DFT results

At the r2SCAN on HSE06 geometries level, the B–Zn complex (B_Si–Zn_Si) in Si (charge 0, spin 1/2, about Cs symmetry, nucleus: Si with 4 Si at 2.36 to 2.37 Å, 3.81 Å from the atom with the most spin, mean of 2 alike, the higher in isotropic coupling's size of 2 such) (remark: the ground state is unsure; probably depends on the cell's size; the isotropic part lacks core polarization) shows a Si-29 contact hyperfine constant of -11.4 MHz and an anisotropic ²⁹Si hyperfine constant b (A∥ = a + 2b) of -3.98 MHz.

According to r2SCAN+rVV10//rev-vdW-DF2, adsorbed CH3 on Si-terminated C54-TiSi2(111) (remark: the same calculation in rev-vdW-DF2 missed its lab check) has an adsorption energy E_ads (negative = bound) of -2.09 eV and a formation energy referenced to gas-phase CH4 and H2 of 0.26 eV.